First-principles data

DFT-LDA predicts that orthorhombic WMoSTe$_{3}$ (space group Imm2) (remark: doubtful) has a directional harmonic mean hole mass ⟨1/m$_{h}$*⟩⁻¹ of 1.351 mₑ.